Calculated properties

According to r²SCAN+rVV10, perovskite KCoF3 (space group Pm-3m) (remark: with PBEsol+U's ε∞) has a highest Γ-point phonon frequency including LO-TO splitting of 533 cm-1. According to DFT (PBE), CrOCl (chromium(III) oxychloride) (space group Pmmn) has a cell volume per atom of 18.2 Å³/atom.